DFT results

RuSe2(100)/SiC(100) (F-43m) by r²SCAN+rVV10 with HSE06 band edges => band offset VBM(film) − VBM(substrate) 0.82 eV, band offset CBM(film) − CBM(substrate) -0.17 eV
a-Sn0.8Si0.2O2–GaN interface by r²SCAN with hybrid band edges (remark: a learned potential made the glass) => band offset VBM(semiconductor) − VBM(insulator) 1.338 eV